Computed values

r2SCAN+rVV10 gives the reaction Al-O + H2 → Al-H + H-O of one molecule with one Al-O bond in amorphous Zr2Al2O7 (at one 1.73 Å bond picked as typical, with the attacked Al bonded to 4 O, and the leaving O to 2 Al and 1 Zr at angles of 117° and 130° to the bond) (remark: a learned potential made the glass; the attacked bond doesn't fully break) a zero-point correction to the reaction energy (from the free gas and the empty glass) of 0.25 eV.